Computed values

PBE+D3(BJ) gives BaCd₂Sb₂ (P3̄m1) an atomic volume of 32.1 Å3/atom.
PET-MAD-S 1.6 (machine-learned potential) predicts that CdSSeZn (Pmm2) (-0.8% [001] uniaxial strain) has an atomic volume of 23.9 Å3/atom.
EAM (force field) gives AgAlCu₂ (Fm3̄m) an atomic volume of 14.5 Å3/atom.
GFN1-xTB (tight binding) gives 2H-Si₀.₅Ge₀.₅ an atomic volume of 23.2 Å3/atom.
PBEsol predicts that nickel diarsenide (Fm3̄m) (+1.5% [110] uniaxial strain) has a D(E) averaged from about 0.2 eV below to about 0.2 eV above E_F of 0.300 states/eV per atom, an average electron speed at the Fermi level of 5.496 10⁵ m/s, a strain energy per atom of 0.940 meV per atom and a uniaxial stress (+ tensile, − compressive) of 1.224 GPa.
PET-MAD-S 1.6 (machine-learned potential) predicts that GePbSi₆ (P3m1) has a C44 of 35.02 GPa.
rSCAN predicts that La₅O₉Sc (R3) has a m_e* of 1.09 m0.
PBE predicts that ordered GeS₀.₅Te₀.₅ (Cm) (under biaxial strain of -1% in the (100) plane) (remark: doubtful) has a m_e* of 0.19 m0.